Calculated properties

1. gaseous WCl5(NMe3), name: pentachloro(trimethylamine)tungsten: binary-encounter-Bethe (BEB) theory on Hartree-Fock orbitals with an ωB97M-V threshold (remark: not checked against measurements; its ionization threshold is unsure) electron-impact total ionization cross section (TICS) at 10 eV 0.143 Å², electron-impact total ionization cross section (TICS) at 12 eV 0.407 Å², electron-impact total ionization cross section (TICS) at 15 eV 2.84 Å², electron-impact total ionization cross section (TICS) at 20 eV 9.43 Å², electron-impact total ionization cross section (TICS) at 30 eV 19.0 Å², electron-impact total ionization cross section (TICS) at 50 eV 27.1 Å²
2. solution-phase oxidation of the Ge-Ge linkage of Ge(GeH₃)₂(OH)-GeH₃ (a molecular cluster representing germanium) by H₂O₂ together with HCl in water, one-step oxidation mechanism, with 3 additional explicit waters, etchant as a preformed complex at 1 M: r2SCAN-D4/SMD//B3LYP-D4 (remark: this method missed its lab check; the change with temperature is unreliable; another saddle is lower in this method; ωB97M-V's barriers for Ge and SiGe are far above those from measured etch rates) decadic logarithm of the Eyring–Polanyi rate per bond in s⁻¹ at 80 °C with the pre-formed etchant complex at 1 mol dm⁻³ -5.9
3. amorphous ternary oxide containing gallium and zinc in a mole ratio of 1 to 1, H atom (of a hydroxyl; nearest O at 0.986 and 1.77 Å; its O has Ga at 1.86 Å (which has 4 O), Zn at 2.02 Å (4 O)) at interstitial H (charge +1; as a hydroxyl; nearest metals Ga at 2.3 Å, Ga at 2.3 Å, Zn at 2.4 Å, Ga at 2.7 Å and Zn at 3.0 Å): DFT (r2SCAN) (remark: such values missed their lab check, which had only other elements; a learned potential made the glass; includes a lasting rearrangement of the glass) ²H C_Q 0.223 MHz, quadrupolar asymmetry parameter ηQ 0.11
4. third transition state in the aqueous cleavage of the Si-N bond of Si(NH2)F2-N(SiH3)2 (a cluster model of silicon nitride) by F⁻ with NH4⁺, 3 further explicit waters, etchant at 1 mol/L, its parts already together, associative path; at this point: Si-O forms and H transfer: B3LYP-D4/C-PCM Si–N distance to the leaving group 1.730 Å, imag. freq. (abs. value) 77 cm-1, forming Si–O bond distance 2.958 Å, angle between the forming bond and the leaving-group bond 174 deg
5. splitting of surface-bound NH₃ into surface-bound NH₂ and H on the molybdenum (321) surface already carrying 2.4 cyclopentadienyl ligands per square nanometer, surface cell area 1.67 nm²: r2SCAN+rVV10//rev-vdW-DF2 (remark: not checked against measurements; the layer rearranges into a lower form than its reference; the layer has a lower arrangement that the search missed) reaction energy for separately adsorbed reactants and products -1.57 eV
6. monoclinic HfO2 (space group P21/c), La on Hf's site next to S on O's site, charge 0, spin 1/2, on the O site with 3 Hf at a mean 2.08 Å, about C1 symmetry, nucleus: S with 2 O at 2.32 to 2.55 Å, 3 Hf at 2.45 to 2.74 Å and 1 La at 2.94 Å, part of the defect and with the most spin: PBEsol on HSE06 geometries (remark: this charge is never the stable one) ³³S nuclear quadrupole coupling constant -27.1 MHz, Voronoi atomic spin population ρ 0.497 electrons
7. Pca2₁ ZrO₂ with 12.5% Sc on cation sites, compensated by vacancies on 3.12% of O sites, (001) thin film, in-plane biaxial strain 0%, one Zr₂₈Sc₄O₆₂ quasirandom supercell, homogeneous ferroelectric switching with the path passing through the tetragonal polymorph: r2SCAN+rVV10 (remark: this method missed its lab check; real films switch at far lower fields) ideal coercive field from the steepest point of the switching energy profile, forward 4.8 MV/cm, Ec (intrinsic, max. path slope, backward) 4.0 MV/cm
8. isolated Co_ad on Cl:Si(100)-(2×1) (one Si–Cl bond per dimer atom): transition-state theory on r2SCAN+rVV10 (remark: this method missed its lab check on barriers; it lies within the top layers, so is no ordinary adatom; the saddle lies beneath the surface; functionals disagree on its spin) hop frequency per pathway in the easiest direction at 25 °C 0.047 s⁻¹, hop frequency per pathway in the easiest direction at 100 °C 30 s⁻¹, hop frequency per pathway in the easiest direction at 250 °C 48000 s⁻¹, hop frequency per pathway in the easiest direction at 400 °C 2.9e+06 s⁻¹
9. single oxygen vacancy near the interface between (100)-oriented orthorhombic HfO₂ and the amorphous SiO₂ beneath it, 0.7 Å into orthorhombic HfO₂ from interface 1, site bonded to 2 Hf: TASK (remark: one site in one model; a lower state of another sort isn't counted; the same calculation in HSE06 missed its lab check) U_eff (q = +1) 0.58 eV
10. the reaction SiH3CH3* → SiH2CH3* + H* on Si-terminated tetragonal MoSi2(112) precovered with 6.5 CH3 per nm², 1.24 nm² cell: harmonic transition-state theory on RPBE//rev-vdW-DF2 (remark: the layer has a lower arrangement that the search missed; the barrier may be far too high, as the path may not begin at the reactant's lowest pose; the surface itself rearranges; counts from the reactant's rearranged layer; the top may be too high, as its layer is in a higher form than the reactant's; may include a further rebuilding of the surface; the barrier may be far too high, as the top wasn't joined to the reactant; no saddle, as the path falls straight to the products) log10(reaction probability per collision from the gas) at 300 °C, site blocking by the layer ignored -19.4
11. step HCOOH* + F* → HCOO* + HF* on Ir(211) with a preadsorbed F coverage of 12.8 nm⁻², surface cell area 1.09 nm²: harmonic transition-state theory on r2SCAN+rVV10//rev-vdW-DF2 (remark: the same calculation in rev-vdW-DF2 missed its lab check on clean surfaces' barriers; the layer rearranges into a higher form than its reference, and a lower one may exist) common logarithm of the rate constant of the forward reaction in s⁻¹ per site, at 200 °C and unit coverages 10.1, common logarithm of the rate constant of the forward reaction in s⁻¹ per site, at 300 °C and unit coverages 10.7, common logarithm of the rate constant of the forward reaction in s⁻¹ per site, at 400 °C and unit coverages 11.1
12. bare RuAl(110), C atom (bonded to H and 2 C, and to Ru of the surface; one of 3 alike) of intact adsorbed CoCp2, coverage 1.00 per nm²: PBEsol ΔSCF on r2SCAN+rVV10 geometries (remark: not checked against measurements; partly dissociated, with a bond stretched by over 18%; may be in another magnetic state; at best metastable, as a reacted form is lower) XPS chemical shift of C 1s vs. C bonded to 4 H in CH₄(g) (adsorbate-free surface work function added) -1.97 eV
13. bond scission in adsorbed SiF₂I₂ yielding SiFI₂* + F* on the Si/Ti-terminated (131) plane of the C54 polymorph of TiSi₂ (Miller indices for a < b < c): harmonic transition-state theory on optB88-vdW//rev-vdW-DF2 (remark: the same calculation in rev-vdW-DF2 missed its lab check on barriers; it probably has a faster way to split; only an estimate, as no saddle converged; a reactant or product has no intact minimum) log10 of the reverse rate coefficient in s⁻¹ per surface site at 300 °C, for unit coverages of the reacting species -5.1
14. AlN:Zn,Zr (8.33 and 8.33 cat%, respectively), layered hexagonal structure with the layers fixed flat, pinned to the wurtzite polymorph's (0001) surface mesh, biaxial in-plane strain of -3%, cation disorder from a single Al₄₀Zn₄Zr₄N₄₈ SQS: HSE06 on r2SCAN+rVV10 geometries (remark: not checked against measurements) E_VBM − E_VBM(wurtzite film), aligned at the anions 0.99 eV, conduction band minimum relative to that of the wurtzite film, aligned at the anions 0.64 eV
15. titanium monosilicide (space group Pnma), stoichiometric compound: r2SCAN + transition-state theory with r2SCAN vibrations (remark: this method missed its lab check on diffusion in compounds; leaves out a mechanism that could be faster; a lower path may exist) pre-exponential factor of the net-transport (non-tracer) diffusion coefficient of whole formula units along the c axis 20 cm²/s
16. amorphous ternary oxide containing indium and gallium in a mole ratio of 1 to 2, O atom (bonded to 2 In and 1 Ga; 2.90 Å from the defect) at an O vacancy (charge 0; the missing O was bonded to 2 In and 1 Ga; nearest metals Ga at 1.5 Å, In at 1.8 Å, In at 2.3 Å, Ga at 3.4 Å and Ga at 3.4 Å): DFT (r2SCAN) (remark: not checked against measurements; a learned potential made the glass; with the core hole its sign may differ) O 1s BE shift (initial state only) vs. mean O BE of the defect-free film -0.34 eV, O 1s binding energy shift in the initial-state approximation, relative to the same atom without the defect -0.07 eV